Calculated properties

Formula & Symmetry & measured & Method & Remark & Result \\
\hline
NaBaInTeO₆ & P6̄c2 & - & DFT (r2SCAN) & - & computed energy band gap 2.84 eV \\
NbMoMn3P5 & P-6m2 & - & r²SCAN+rVV10 & - & density 5.99 g/cc; signed distance to the hull of all other phases (positive above) 19 meV/atom; cohesive energy Ec 4.80 eV/atom; electronic density of states at the Fermi level N(EF) 0.44 per eV per atom \\
Ti6IrCu & P21/m & - & DFT (r2SCAN) & - & density 7.18 g/cc; signed distance to the hull of all other phases (positive above) 5 meV/atom; cohesive energy Ec 5.24 eV/atom; electronic density of states at the Fermi level N(EF) 0.73 per eV per atom \\
Pt₃Zn₅Sn₂ & P3̄m1 & - & PET-MAD, harmonic, on a structure that the potential relaxed and DFT didn't & - & wavenumber of the lowest-lying q = 0 optical phonon computed with an ML potential (negative for an unstable mode) 26 cm⁻¹; highest zone-centre mode wavenumber from an ML force field neglecting LO/TO splitting 212 cm⁻¹; lowest vibrational wavenumber among modes that double the unit cell (machine-learned force field, negative when imaginary) 8 cm⁻¹; frequency of the most unstable phonon mode with a machine-learned interatomic potential (negative, or 0 if all modes are stable) 0 cm⁻¹; highest phonon frequency from a machine-learned interatomic potential 225 cm⁻¹; ⟨ωph⟩ (ML potential) 122 cm⁻¹ \\
CaFeIn₃O₄ & R3̄m & - & DFT (r2SCAN) & - & computed energy band gap 0.47 eV \\
RuNbO₄ & I4₁md & - & DFT (PBEsol) & - & formation enthalpy -1.96 eV/atom \\
MnScZrS₄(001) surface & Imma & - & DFT (r2SCAN) & - & specific surface energy 0.66 J m⁻² \\
Y2PtAs2 & R-3m & - & DFT (r2SCAN) & - & volume 22.2 Å^3/atom \\
Ni₃Bi₂S₂ & P1 & Ni3Bi2S2 (parkerite, Pmc21): density 8.4 g/cm³ & r²SCAN+rVV10 & - & density 8.40 g/cc; cohesive energy Ec 3.87 eV/atom; electronic density of states at the Fermi level N(EF) 0.443 per eV per atom \\
HoCoFeCl₇ & P6₃mc & - & r²SCAN+U+rVV10 & 4f moments left out & net spin moment 0.00 μB/atom \\
Ga₃TiS₆ & P3̄1m & - & r²SCAN+rVV10 & - & computed min. direct gap 0.54 eV; bandgap calculated with spin–orbit coupling (SOC) 0.33 eV \\
Mg₄TiN₄ & P1̄ & - & DFT (r2SCAN) & - & density 3.13 g/cc; signed distance to the hull of all other phases (positive above) 34 meV/atom; cohesive energy Ec 4.58 eV/atom \\
Ca₂VMoN₄ & P6₃/mmc & - & DFT (r2SCAN) & - & G 151 GPa; elastic modulus (E) 369 GPa \\
Mn₃Pd(001) surface & Pmmn & - & DFT (r2SCAN) & - & specific surface energy 1.82 J m⁻² \\
Ti3NbGe2 & Pm & - & DFT (r2SCAN) & - & formation enthalpy -0.66 eV/atom \\
ThMnAl & Imma & - & DFT (r2SCAN) & - & net spin moment 0.00 μB/atom \\